{"compound": "Y2O3", "system": "S migration by the interstitial mechanism, bixbyite, charge -2", "method": "RPA+ on r2SCAN's orbitals", "remark": "In r2SCAN a form with the displaced host atom further from the guest, or the host further rearranged, lies up to 1.1 eV below the lowest compact form; this method missed its lab check", "energy barrier for migration in three dimensions [eV]": 1.78}